Simulation summary

DFT (PBE) run on zirconium germanate (space group I4₁/a), (001) slab, 10.5 Å thick film finished: ionization energy = 7.32 eV
DFT (PBE) run on gallium selenide, 2D slab finished: ionization energy = 5.82 eV
PW91 run on ordered Si₁.₅Ge₀.₅C (space group C222₁), (110) slab, 9.1 Å thick film finished: ionization energy = 4.70 eV
DFT (PBEsol) run on yttrium fluoride (space group P3̄m1), (101̄0) slab, 6.8 Å thick film finished: ionization energy = 8.92 eV
DFT (PBEsol) run on ordered Sn₀.₅Ge₀.₅ (space group Pmma), (001) slab, film thickness: 6.2 Å, termination: H finished: ionization energy = 4.92 eV
DFT (PBE) run on In4Te3S, sheet (remark: doubtful) finished: ionization energy = 5.12 eV
vdW-DF-cx run on TaVO₅ (space group P2₁/m), (010) slab, 5.6 Å thick film finished: ionization energy = 6.72 eV
DFT (PBEsol) run on BiSb₃O₄Br₄, 2D slab (remark: doubtful) finished: ionization energy = 6.53 eV